DFT results

KBi(C2O4)2·5H2O [Fdd2]; r²SCAN+rVV10; abs(C<sub>Q</sub>) for Bi: 88.5 MHz; maximum bismuth nuclear quadrupole resonance (NQR) frequency: 14.5 MHz
cesium bismuth bromide (CsBiBr<sub>4</sub>) [#14]; r²SCAN+rVV10; abs(C<sub>Q</sub>) for Bi: 324 MHz; maximum bismuth nuclear quadrupole resonance (NQR) frequency: 54.0 MHz
CaScNi<sub>2</sub>Al<sub>4</sub> intermetallic [#38]; r2SCAN; abs(C<sub>Q</sub>) for Sc: 20.5 MHz; maximum scandium nuclear quadrupole resonance (NQR) frequency: 4.15 MHz
BaPdZn<sub>2</sub> intermetallic [#63]; r2SCAN; abs(C<sub>Q</sub>) for Pd: 158 MHz; maximum palladium nuclear quadrupole resonance (NQR) frequency: 45.0 MHz; zinc electric field gradient (V<sub>zz</sub>): 5.81 ×10²¹ V/m²; asymmetry parameter of the electric field gradient at Zn: 0.21; abs(C<sub>Q</sub>) for Zn: 17.2 MHz; maximum zinc nuclear quadrupole resonance (NQR) frequency: 5.10 MHz
CaCo(SeO<sub>4</sub>)<sub>2</sub> [#148]; r²SCAN+U; abs(C<sub>Q</sub>) for Co: 95.8 MHz; maximum cobalt nuclear quadrupole resonance (NQR) frequency: 20.5 MHz; selenium electric field gradient (V<sub>zz</sub>): -1.41 ×10²¹ V/m²; asymmetry parameter of the electric field gradient at Se: 0.00
hafnium zirconium tantalum nitride (Hf<sub>3</sub>Zr<sub>4</sub>TaN<sub>8</sub>) [#166]; r2SCAN; abs(C<sub>Q</sub>) for Ta: 74.8 MHz; maximum tantalum nuclear quadrupole resonance (NQR) frequency: 16.0 MHz
CrB-type ThRu; r2SCAN; abs(C<sub>Q</sub>) for Ru: 93.2 MHz; maximum ruthenium nuclear quadrupole resonance (NQR) frequency: 27.1 MHz
LaMg<sub>14</sub>Ni intermetallic [#38]; r2SCAN; abs(C<sub>Q</sub>) for Ni: 11.5 MHz; maximum nickel nuclear quadrupole resonance (NQR) frequency: 6.05 MHz
K<sub>2</sub>VBr<sub>2</sub>Cl<sub>4</sub> [#87]; r²SCAN+U+rVV10; abs(C<sub>Q</sub>) for V: 10.2 MHz; maximum vanadium nuclear quadrupole resonance (NQR) frequency: 2.11 MHz; bromine electric field gradient (V<sub>zz</sub>): 24.1 ×10²¹ V/m²; asymmetry parameter of the electric field gradient at Br: 0.24; abs(C<sub>Q</sub>) for Br: 180 MHz; maximum bromine nuclear quadrupole resonance (NQR) frequency: 91.0 MHz
SrPd4Si4 [I4/m]; r2SCAN; abs(C<sub>Q</sub>) for Pd: 126 MHz; maximum palladium nuclear quadrupole resonance (NQR) frequency: 36.9 MHz; silicon electric field gradient (V<sub>zz</sub>): -1.76 ×10²¹ V/m²; asymmetry parameter of the electric field gradient at Si: 0.52
BiSbTe<sub>3</sub> [#11]; r²SCAN+rVV10; abs(C<sub>Q</sub>) for Sb: 43.2 MHz; maximum antimony nuclear quadrupole resonance (NQR) frequency: 12.0 MHz
lithium bismuth scandium sulfide (Li<sub>4</sub>BiSc<sub>3</sub>S<sub>8</sub>) [#166]; r2SCAN; abs(C<sub>Q</sub>) for Sc: 3.18 MHz; maximum scandium nuclear quadrupole resonance (NQR) frequency: 0.651 MHz